DFT results

| Compound | Space group | Method | Cr-projected spin moment magnitude from a calculation with spin-orbit coupling [μB] | Ni-projected spin moment magnitude from a calculation with spin-orbit coupling [μB] | Total spin magnetic moment with spin-orbit coupling [μB per formula unit] |
|---|---|---|---|---|---|
| CrNi2Pt | P4/mmm | r²SCAN | 2.83 | 0.33 | 2.27 |